Simulation summary

According to r2SCAN, Mg12Sn7Sr2 (space group P-3) has a states at the Fermi level of 0.12 per eV per atom.
According to r2SCAN, Al10Ru2Y (space group Cmcm) has a states at the Fermi level of 0.25 per eV per atom.
At the r2SCAN+rVV10 level, La2Te4Y (space group I-42d) shows a states at the Fermi level of 0.80 per eV per atom.
At the r2SCAN+U level, 2H-AgNiO2 (space group P63/mmc) shows a states at the Fermi level of 0.33 per eV per atom.
According to r2SCAN, GaS5SnSr2 (space group Cmc2_1) has a states at the Fermi level of 0.39 per eV per atom.
At the r2SCAN level, AlGa2Zn4 (space group R-3m) shows a states at the Fermi level of 0.29 per eV per atom.
According to r2SCAN, AlIr2La2Mg (space group Ibam) has a states at the Fermi level of 0.62 per eV per atom.
At the r2SCAN level, Al3Rh2V (space group P4/mmm) shows a states at the Fermi level of 0.50 per eV per atom.
According to r2SCAN, Pd2RhSn2 (space group Cmc2_1) has a states at the Fermi level of 0.42 per eV per atom.
At the r2SCAN level, In4Pd15V (space group P4/mmm) shows a states at the Fermi level of 0.63 per eV per atom.
According to r2SCAN, CoHf3Ru2 (space group P4/mmm) has a states at the Fermi level of 0.38 per eV per atom.
According to r2SCAN, FrIrO3 (space group P6_3/mmc) has a states at the Fermi level of 0.47 per eV per atom.
According to r2SCAN, Cu14MnRh (space group Amm2) has a states at the Fermi level of 0.33 per eV per atom.
According to r2SCAN, Ca2Ag5Zn4 (space group Immm) has a states at the Fermi level of 0.32 per eV per atom.
According to r2SCAN, SiSnTe2Zr2 (space group P-4m2) has a states at the Fermi level of 0.15 per eV per atom.
At the r2SCAN level, NbPd5 (space group R32) shows a states at the Fermi level of 0.91 per eV per atom.